the gas-phase protolysis MoO2(acac)2 + CH3OH → MoO2(CH3O)(acac) + Hacac, Hacac: acetylacetone (enol), acac: acetylacetonate
functional: ωB97X-D3(BJ)
entropy change from separated reactants to the transition state on the singlet potential energy surface at 298 K and 1 bar: -174.6 J/(mol K)
vibrational zero-point component of Δ‡H on the singlet PES referenced to the separated reactants: -4.3 kJ/mol

protonolysis reaction AlH(CH3)2 + HN(CH3)2 → Al(N(CH3)2)(CH3)2 + H2 in the gas phase
functional: ωB97X-D3(BJ)
entropy change from separated reactants to the transition state on the singlet potential energy surface at 298 K and 1 bar: -172.8 J/(mol K)
vibrational zero-point component of Δ‡H on the singlet PES referenced to the separated reactants: -5.2 kJ/mol